Within DFT (LDA), tetragonal AsCu$_3$S$_4$ (remark: without LO-TO splitting) is found to have a highest optical phonon frequency at Γ of 344 1/cm. ordered Zr$_{0.5}$Ti$_{1.5}$ZnN (Pm) was studied in DFT-PBEsol, where its K$_0$ equals 143 GPa.